Calculated properties

At the r2SCAN shifted to the HSE06 gap + SOC level, MoWTe2Se2 (P3m1, #156) shows a refractive index at long wavelengths of 3.79, an electronic permittivity of 14.3, a refractive index at 589 nm of 4.38, a birefringence at long wavelengths of 0.804, a birefringence at 589 nm of 1.019 and an onset of direct absorption at 1 per μm of 1.29 eV. According to r2SCAN+rVV10 shifted to the HSE06 gap, UYRb2Se4 (P2/m, #10) has a refractive index at long wavelengths of 2.53, an electronic permittivity of 6.41, a refractive index at 589 nm of 2.03, a birefringence at long wavelengths of 0.474, a birefringence at 589 nm of 0.365 and an onset of direct absorption at 1 per μm of 0.99 eV.